DFT results

Compound & Symmetry & System & Theory & Energy relative to the unstrained structure [meV/atom] & Uniaxial stress (+ tensile, − compressive) [GPa] \\
\hline
SnTiSr2O6 & I4/m, #87 & uniaxial [001] strain of +3% & SevenNet-l3i5 (machine-learned potential) & 6.944 & 5.530 \\